Calculated properties

Q: What does DFT-PBEsol give for AuAg$_6$(11$\bar{2}$0) surface (R$\bar{3}$) (3.8 Å thin film)?
A: The density of states within about 0.2 eV of the Fermi level is 0.306 states/eV per atom.

Q: What does r2SCAN+rVV10 give for tantalum(IV) carbide(110) surface (F$\bar{4}$3m) (13.6 Å thin film)?
A: The density of states within about 0.2 eV of the Fermi level is 0.316 states/eV per atom.